DFT results

According to r²SCAN+rVV10, the reaction C2H5S* → C2H5* + S* at a full inhibitor layer of ethanethiol (bound by EtSH → C2H5S* + ½ H2; 5.9 per nm²) on bare Mo(110) surface (1.54 nm² cell) has a Bader charge of the reacting Mo atom at the transition state of 0.26 e, a Bader charge of the reacting C atom at the transition state of -0.17 e and a Bader charge of the reacting S atom at the transition state of -0.75 e.